Calculated properties

r2SCAN+rVV10 predicts that NH4TlCl4 (I41/a) has a first-neighbor distance r(N–H) of 1.03 Å, a first-neighbor distance r(H–Cl) of 2.31 Å and a first-neighbor distance r(Tl–Cl) of 2.46 Å. r²SCAN predicts that Mn3FeS4 (P-43m) has a magnetization of 0.066 T.